Calculated properties

| Compound | System | Functional | Remark | Ti 2p3/2 core ionization energy (relative to the vacuum level of the surface with no adsorbate, calibrated using one experimental peak) [eV] |
|---|---|---|---|---|
| OH-terminated anatase TiO2(001) (4.7 terminal OH nm⁻²) | surface Ti atom (bonded to 5 O, and to O of the adsorbate; 1.5 Å below the adsorbate-free surface's top heavy atom) beside the adsorbed product of the step O-H* + Ti(OMe)4 → O-Ti(OMe)3* + MeOH, coverage 0.78 × 10¹⁴ cm⁻² | r2SCAN ΔSCF on r2SCAN+rVV10 geometries | its lab check passed, but had no case like this; the real surface's full reconstruction is left out; its calibration, in a metal, may not carry over; the product may have lower forms; less sure for a transition metal in a compound | 463.39 |